First-principles data

- Fe3Co2Ni3 [P4mm], (110) surface, 6.9 Å film: r2SCAN surface formation energy 2.47 J/m²
- Nb11W [Immm], (001) surface plane, thickness t = 9.8 Å: HSE06 (remark: doubtful: it includes the strain energy of another functional's geometry) surface formation energy 2.42 J/m²
- Na2LiPSe4 [I-4], (100) surface, 10.7 Å film: r2SCAN surface formation energy 0.23 J/m²
- NaBGeO4 [I-4], (100) surface plane, thickness t = 12.1 Å: LAK (remark: doubtful: it includes the strain energy of another functional's geometry) surface formation energy 1.51 J/m²
- Ba5Ca [Amm2], (010) surface plane, thickness t = 8.5 Å: r2SCAN (remark: doubtful: the cells may differ in a second way, such as a distortion that only some of them made, so their differences needn't come from the stated change) surface formation energy 0.35 J/m²
- NbW2Mo [F-43m], (110) surface plane, thickness t = 9.0 Å: r2SCAN+SOC surface formation energy 3.13 J/m²
- TiVO4 [C2221], (110) surface plane, thickness t = 9.2 Å: HSEsol (remark: doubtful: it includes the strain energy of another functional's geometry) surface formation energy 0.92 J/m²
- BaMgSnAs2 [Cmc21], (100) surface, 9.1 Å film: HSE06 (remark: doubtful: it includes the strain energy of another functional's geometry) surface formation energy 0.56 J/m²
- Ti2Mo3 [R-3m], (11-20) surface plane, thickness t = 6.6 Å: HSE06 (remark: doubtful: it includes the strain energy of another functional's geometry) surface formation energy 2.65 J/m²
- FeCo5 [P-62m], (10-10) surface plane, thickness t = 7.4 Å: EAM (force field) surface formation energy 2.21 J/m²
- ScAg2InO4 [P-3m1], (11-20) surface plane, thickness t = 8.1 Å: TM (remark: doubtful: it includes the strain energy of another functional's geometry) surface formation energy 1.20 J/m²
- V5Ru2Fe [I4/mmm], (100) surface plane, thickness t = 6.2 Å: SevenNet-0 (machine-learned potential) surface formation energy 2.39 J/m²